Simulation summary

We ran HSE06 on r2SCAN+rVV10 geometries on a t-HfO$_{2}$ (110) slab in vacuum (P42/nmc, 6 cation layers) (indexing cell 3.6 Å × 3.6 Å × 5.2 Å, HF uptake of 2 per 26 Å² per side) (remark: not checked against measurements; it may have no barrier to the lower form; sensitive to the arrangement of H; only metastable; the k-mesh can miss a band edge) and found that its EA (bulk band edge, mean of both faces) is 1.99 eV. We ran one-shot HSE06 on r2SCAN+rVV10 orbitals and geometries on a free-standing (101) film of 5 cation layers cut from tetragonal (P42/nmc) ZrO2 (indexed on a 3.6 × 3.6 × 5.2 Å cell, with 4 × (O replaced by 2 F) on each face per 45 Å² cell) (remark: not checked against measurements; it may have no barrier to the lower form; only metastable; the k-mesh can miss a band edge) and found that its EA (bulk band edge, mean of both faces) is 3.12 eV.